DFT results

Formula	Space group	Case	Functional	Remark	Result
(101̄1) rhombohedral Ti₆GaN surface	R3̄, no. 148	Ti-terminated, with Ti and Ti beneath	DFT-r2SCAN	-	work function 3.44 eV
(100) orthorhombic Rb₂ZnH₄ surface	Pnma, no. 62	Rb-terminated, with H beneath	DFT-r2SCAN	-	surface formation energy 0.30 J m⁻²
(100) monoclinic BaSr₃Ir surface	P2₁, no. 4	terminated by 2 Sr, with Ir beneath	r2SCAN+rVV10	-	outward shift δz of outer Sr atoms with respect to mid-slab -0.09 Å
Hf3Te2	I4/mmm	dilute V solute	r2SCAN+rVV10	it replaces Hf	dissolution energy at saturation 0.41 eV; solute-induced volume change -2.9 Å³ per solute atom; solute magnetic moment 1.8 μ_B
CuFe2InSe4	I-42m	(110) surface, ending in CuInSe2 over Se, from the bulk band edges	DFT-r2SCAN	-	electron affinity χ 4.53 eV
monoclinic zirconium(IV) oxide	-	Pd interstitial migration, q=0	DFT-HSE06	this method missed its lab check	activation energy for migration in the (1 0 0) plane 2.23 eV
orthorhombic AgNiSbS₃	P2₁2₁2₁, no. 19	antisite Sb on the Ni sublattice, in the growth that favours it most	r2SCAN with HSE06 band edges	further charges may be stable	midgap formation energy 0.55 eV
rutile titanium(IV) oxide	-	pair made of a substitutional Mg impurity at the Ti site and a substitutional Mg impurity at the Ti site	DFT-HSE06	sensitive to the host's soft mode; the host may rearrange around Mg_Ti–Mg_Ti(0)	total magnetic moment in charge state 0 0 μ_B
B-ditantalum pentoxide	-	substitutional As impurity at the Ta site	r2SCAN with HSE06 band edges	-	ε(+/0) − E_v 0.84 eV; E_c − ε(+/0) 3.85 eV; ε(0/2−) − E_v 3.04 eV; E_c − ε(0/2−) 1.66 eV
tetragonal ordered Mg₀.₂Cd₀.₈Te	I4̄m2, no. 119	substitutional Fe impurity at the Mg site	r2SCAN+rVV10 with HSE06 band edges	-	ε(+/0) − E_v 0.50 eV; E_c − ε(+/0) 1.36 eV; ε(0/−) − E_v 1.79 eV; E_c − ε(0/−) 0.07 eV
triclinic NaPr(SeO₄)₂	P1̄, no. 2	vacant Na site	r2SCAN with HSE06 band edges	further charges may be stable	emission bandwidth at 300 K for electron capture by a center of charge 0 0.74 eV
orthorhombic La₂NBr₂F	Ibam, no. 72	vacant F site	r2SCAN with HSE06 band edges	-	ε(+/0) − E_v 2.31 eV; E_c − ε(+/0) 1.45 eV; ε(0/−) − E_v 3.30 eV; E_c − ε(0/−) 0.46 eV